Simulation summary

(3 1 1)-oriented Pt surface (Fm-3m, cubic), 15.4 Å slab, with a stepped cut in a cell of 2.79 × 9.24 Å, for the outermost Pt atom by DFT (r2SCAN) (remark: a lower, probably false magnetic state was set aside) => QTAIM atomic charge -0.09 e, minimum Pt-Pt distance 2.684 Å
amorphous Ga-Zn-O with Ga:Zn = 5:1, O atom (bonded to 2 Ga and 1 Zn; 3.15 Å from the defect) at interstitial H (charge -1; as a hydroxyl; nearest metals Ga at 2.3 Å, Ga at 2.3 Å, Zn at 3.0 Å, Ga at 3.0 Å and Ga at 3.1 Å) by DFT (r2SCAN) (remark: such values missed their lab check; a learned potential made the glass; the structure isn't a minimum in HSE06; metals trap two of the electrons) => oxygen-17 quadrupolar coupling C_Q 5.08 MHz, asymmetry parameter η of the electric field gradient tensor 0.49
SrO-terminated tetragonal SrTiO3(001), hydroxylated with 3.3 two-Sr-bridging OH and 3.3 lattice OH per nm², with O3 adsorbed, coverage 0.83 per nm², reacted: split into O2 (on Sr) and O (on O and Sr), 1 O-O bond opened by HSE06-D3//r²SCAN+rVV10 (remark: not checked against measurements; the real surface's reconstruction is left out; the surface is metastable, as it has a lower form; other products may be lower) => reactive chemisorption energy, gas-phase reference (negative = exothermic) -1.04 eV
homoepitaxial Ru adatom at the A step of Ru(0001) (square microfacet, Mn in every third edge site) by transition-state theory on RPBE with PBEsol's prefactor (remark: the same calculation in r2SCAN+rVV10 missed its lab check on barriers; the added element's arrangement is assumed) => ledge-diffusion hop rate per path along the step bottom at 25 °C 4.5e-10 s⁻¹, ledge-diffusion hop rate per path along the step bottom at 100 °C 1.2e-05 s⁻¹, ledge-diffusion hop rate per path along the step bottom at 250 °C 1.3 s⁻¹, ledge-diffusion hop rate per path along the step bottom at 400 °C 840 s⁻¹
one Al adatom at the triangular-microfaceted B step of the Ir(111) surface by r²SCAN+rVV10 (remark: the program warned about an electronic state) => energy at the lower step edge relative to the terrace -0.963 eV
ZrCp(NMe2)3 adsorbed on fluorinated bixbyite In2O3(111), with 3.4 bridging F per nm², coverage 0.56 per nm², intact by r²SCAN+rVV10 (remark: not checked against measurements; a bond of the surface opens) => E_slab+ads − E_slab − E_ads,free -2.76 eV
amorphous In-Zn-O with In:Zn = 5:1, In atom (bonded to 5 O; 2.69 Å from the defect) at interstitial H (charge -1; as a hydroxyl; nearest metals Zn at 2.3 Å, Zn at 2.6 Å, In at 2.7 Å, In at 2.7 Å and In at 3.0 Å) by DFT (r2SCAN) (remark: such values missed their lab check, which had only other elements; a learned potential made the glass; it may ionize in a larger cell; metals trap two of the electrons, and in HSE06 such forms are almost never as stable as charge +1; includes a lasting rearrangement of the glass) => indium-115 quadrupolar coupling C_Q 266 MHz, asymmetry parameter η of the electric field gradient tensor 0.58
amorphous multicomponent oxide with In, Ga and Zn cations in a mole ratio of 1:2:1, nearest metal to an H on metal at an O vacancy holding one H (charge -1; with two electrons trapped on metals) by LAK ΔSCF on r²SCAN geometries (remark: not checked against measurements; a learned potential made the glass; without the cell's charged background, about 0.2 eV higher per unit of positive charge; some sites may ionize in a larger cell; most sites are probably less stable than at charge +1) => average In 3d chemical shift at 4 indium sites from the mean indium binding energy in the defect-free film -0.02 eV, lower end of the range of In 3d binding-energy shifts ΔEb at 4 In sites (zero at the In mean of the film without defects) -0.13 eV, maximum ΔEB(In 3d) over 4 In-occupied sites, referenced to the mean for In in the defect-free film 0.11 eV
GaN(0001), with OH on three in four of the top Ga atoms and H2O on the rest, after adsorbing 1.9 HF per nm², removal of one surface atom as NH3(g), 1.05 nm² cell by RPBE//r²SCAN+rVV10 (remark: not checked against measurements; a rebuilt layer, which a real surface needn't reach; an upper bound; the polar slab has an unscreened field; the starting surface has a lower form) => energy cost of removal at the easiest site found, with any ligands abstracted from the surface 0.70 eV
rutile TiO2 (P42/mnm), vacancy of O, net spin 1 μB at charge +1 and 2 μB at charge 0 by DD-r²SCAN (remark: depends on the cell's size) => transition level ε(+/0) measured from the VBM 3.19 eV, transition level ε(+/0) measured down from the CBM 0.28 eV
CH3OH* → CH3O* + H* on Rh(111) precovered with 1.3 hfac nm⁻², 1.57 nm² cell, hfac: hexafluoroacetylacetonate by harmonic transition-state theory on r²SCAN+rVV10//rev-vdW-DF2 (remark: the same calculation in rev-vdW-DF2 missed its lab check on clean surfaces' barriers; the barrier may be too high, as the path starts above the reactants' lowest state; any barrier to entering the layer is left out; the slab's lower magnetic state isn't used) => log10(reaction probability per collision from the gas) at 300 °C, site blocking by the layer ignored -2.1
α-cristobalite SiO2(101) with 4.9 single silanols per nm², O atom (in H2IO3Si; bonded to 2 O) of the adsorbed product of the step O-SiH2I* + O3 → O-SiHI(OOOH)* (earlier: SiH2I2 binds at O-H and loses I as HI), coverage 0.61 per nm² by PBEsol ΔSCF on r²SCAN+rVV10 geometries (remark: its lab check passed, but had no case like this; the product may have lower forms; less sure, as electrons probably drifted into a level that the hole pulls down) => binding energy Eb of the oxygen 1s level with respect to the vacuum level of the surface without adsorbates (calibrated to one measured line) 541.21 eV, O 1s binding energy shift relative to the substrate peak 3.26 eV
bare A face of GaAs(111) reconstructed with 2×2 periodicity, reaction Zn(C2H5)2(g) → ZnC2H5* + C2H5* (dissociative adsorption; ZnC2H5 goes to the As atom and C2H5 to the Ga atom) at two bonded surface atoms (bare Ga and bare As), 1.66 nm² cell by RPBE//r²SCAN+rVV10 (remark: not checked against measurements) => E_ads before reaction (negative = bound) 0.35 eV, energy of reaction, from isolated reactants to product -0.55 eV
α-Al2O3 (R-3c), N on O's site next to Zr on Al's site, charge -1, spin 1/2, about C1 symmetry, nucleus: Zr with 1 N at 2.06 Å and 5 O at 2.07 to 2.22 Å, part of the defect and with the most spin by PBEsol on HSE06 geometries (remark: hardly checked against measurements for such a metal; much of the isotropic part may be the PAW potential's error; the isotropic part is numerically unsure by about 3 MHz; the orbital term is left out, and may be large; the isotropic part lacks core polarization) => a_iso(⁹¹Zr) 95.6 MHz
NH3-assisted hydrolysis of the Si–O bond of Si(OH)2–O in the cyclic cluster Si(OH)2O(SiH2O)3 modelling SiO2, in aqueous solution, 3 further explicit waters, etchant at 1 mol/L, associative path by ωB97M-V/C-PCM//B3LYP-D4 (remark: this method missed its lab check; the change with temperature is unreliable) => log10 of the Eyring rate constant per bond (s⁻¹) at 80 °C and 1 M etchant 0.9
hexagonal La2O3, Zr replacing La next to Hf replacing La, charge +1, spin 1/2, about Cs symmetry, nucleus: Zr with 5 O at 2.05 to 2.16 Å, part of the defect and with the most spin by r²SCAN on HSE06 geometries (remark: this charge is never the stable one; the isotropic part is numerically unsure by about 3 MHz; the isotropic part lacks core polarization; in a test radical the isotropic part was over 25% off the all-electron value) => a_iso(⁹¹Zr) -6.37 MHz
reactant complex (RC) for the ligand-exchange reaction WH3Br2 + BH3 → WH4Br + BH2Br in the gas phase, doublet by r²SCAN-D4//ωB97X-D3(BJ) (remark: not checked against measurements; strong spin-orbit coupling is left out) => enthalpy relative to the separated reactants at 298 K -169.6 kJ mol⁻¹
GaSb (110) surface, otherwise clean, reaction PH3(g) + CH3* → PH2* + CH4(g) (exchange with a surface group; the molecule's H atom bonds to the surface group's C atom, and the rest of the molecule stays on the surface) at a surface Ga atom, a neighbouring Sb bears H, 1.58 nm² cell by HSE06-D3(BJ)//r²SCAN+rVV10 (remark: not checked against measurements) => E_ads before reaction (negative = bound) -1.03 eV, net reaction energy including product desorption, from separated reactants to separated products -0.84 eV, reaction energy excluding product desorption (separated reactants to adsorbed products) -1.10 eV, energy cost of desorbing the gaseous product from the surface 0.26 eV
m-ZrO2(-111) fluorinated to 18.0 F per nm², reaction Zr* + F* + Hhfac(g) → Zr(hfac)* + HF(g) at a top Zr atom (originally bonded to 6 F; already out on the surface, 6.4 Å from its lattice site), in a rebuilt form of the surface, 1.33 nm² cell by RPBE//r²SCAN+rVV10 (remark: not checked against measurements; the surface has many rebuilt forms, and lower ones may exist; the surface is metastable, as it has a lower form) => energy of reaction for ligand uptake 1.23 eV
amorphous In-Zn-O with In:Zn = 1:5, In atom (neighbours O at 2.09, 2.10, 2.20, 2.21 and 2.21 Å; nearest metal Zn at 2.97 Å), defect-free, quenched sample 4 by DFT (r2SCAN) (remark: not checked against measurements; a learned potential made the glass) => initial-state In 1s core-level shift (CLS) from the mean In binding energy in the defect-free film -0.08 eV
IrO2 (P42/mnm), interstitial N, most stable site, N takes a site of O and pushes that atom out, N next to 1 O, host O displaced off the lattice sites by DFT (r2SCAN) (remark: rough, from a coarse k-mesh) => trace of the relaxation volume tensor 5.7 Å3
P vacancy with added F near the interface of pseudomorphic In0.5Ga0.5As on InP(001), 2.3 Å into the InP from interface 1 by TASK (remark: one site in one model; shallow levels aren't counted; includes a wider rearrangement of the stack) => equilibrium charge state with EF = E_VBM of In0.5Ga0.5As 2 e, thermodynamically stable charge state at EF = E_CBM in In0.5Ga0.5As 0.00 e
gaseous WO2(OtBu)2, name: bis(tert-butoxo)dioxotungsten by B2GP-PLYP-D3(BJ)//ωB97X-D3(BJ) (remark: not checked against measurements; spin-contaminated) => vertical ionization potential 10.54 eV
product complex of the gas-phase protolysis Ir(MeCp)(cod) + N2H4 → Ir(NH2NH)(cod) + MeCpH, singlet; MeCpH: 1-methylcyclopentadiene, cod: 1,5-cyclooctadiene by PW6B95-D3(BJ)//ωB97X-D3(BJ) (remark: not checked against measurements) => enthalpy relative to the separated reactants at 298 K 89.2 kJ mol⁻¹
ZnInGaO4 (R3m), Pt on Zn's site, ordered model, charge +2, 2 unpaired electrons, no free-carrier scattering, averaged over directions by PBEsol (partly with r²SCAN force constants) + T-matrix and Boltzmann transport (remark: the same calculation in r2SCAN missed its lab check on dopants that give free carriers; the defect's scattering is probably a little low; leaves out scattering by the defect's spin or reorientation; the real, disordered material conducts heat much less well) => defect density threshold for 10% suppression of κph at T = 300 K 9.8e+18 cm^-3, defect density threshold for 50% suppression of κph at T = 300 K 2.2e+20 cm^-3
rutile SnO2 (P42/mnm, tetragonal), Ga replacing Sn next to F replacing O, charge +1, spin 1/2, about Cs symmetry, nucleus: Ga with 5 O at 1.89 to 2.18 Å, part of the defect, 2.18 Å from the atom with the most spin by PBEsol on HSE06 geometries => e²qQ/h for ⁶⁹Ga 29.4 MHz, spin density integrated over the atom's Voronoi cell -0.006 electrons
reaction of [SiF3(BH3)]⁻ with HF in water to give [BH4]⁻ and SiF4, undissociated molecules at 1 mol/L in pure water, no explicit solvent by ωB97M-V/C-PCM//B3LYP-D4 (remark: checked against only a few measurements; continuum solvation is poor at so high a charge) => Gibbs free energy change for the reaction at 25 °C -55.0 kJ mol⁻¹
CH3 adsorbed on Al-terminated RuAl(100) precovered with 1.9 PF3 per nm², 1.07 nm² cell by optB88-vdW//rev-vdW-DF2 (remark: the same calculation in rev-vdW-DF2 missed its lab check on clean surfaces) => chemisorption or physisorption energy (negative if bound) -2.23 eV, adsorption energy difference from the bare surface (positive if weaker) 0.15 eV
Tc-doped 2H-MoTe2 (P63/mmc) with 4.17% of Mo sites substituted (5.4×10²⁰ cm⁻³), bulk layered crystal, periodic array of neutral dopants, at the undoped r2SCAN+rVV10 lattice, site symmetry mm2, no spin-orbit coupling by TASK on r²SCAN+rVV10 geometries (remark: not checked against measurements; another form is close in energy, and other methods may prefer it; other states lie between the host-like edges) => calculated bandgap shift upon doping, measured between the host-like band edges -0.009 eV
CH3CCHCCH3(a) → CH3CCHCCH2(a) + H(a) on the Al-terminated (10-11) face of Ni2Al3 by harmonic transition-state theory on optB88-vdW//rev-vdW-DF2 (remark: the same calculation in rev-vdW-DF2 missed its lab check on barriers) => log10(kf/s⁻¹) at 200 °C 2.8, log10(kf/s⁻¹) at 300 °C 4.5, log10(kf/s⁻¹) at 400 °C 5.8, log₁₀(k_−1/s⁻¹), reverse step, per site with θ = 1 for each reacting adsorbate, T = 300 °C 3.9
AlN(0001) slab with three F adatoms per four first-layer Al atoms, surface Al atom (bonded to F and 3 N; 1.7 Å below the adsorbate-free surface's top heavy atom) beside intact adsorbed HBr, coverage 1.00 per nm² by r²SCAN on r²SCAN+rVV10 geometries (remark: the slab has an unscreened polarization field; at best metastable, as a reacted form is lower; a bond of the surface opens) => ground-state q_Bader(Al) 2.43 e, Al Bader charge (core-hole state, incl. hole charge) 2.78 e
elementary step CH3C(O)CHC(CH2)O* → CH3CCHC(CH2)O* + O* on the Al/Cu-terminated η2-CuAl(001) surface, with cell axes ordered b < c < a by optB88-vdW//rev-vdW-DF2 (remark: the same calculation in rev-vdW-DF2 missed its lab check) => forward barrier Ea,fwd, referenced to the adsorbed reactant 1.32 eV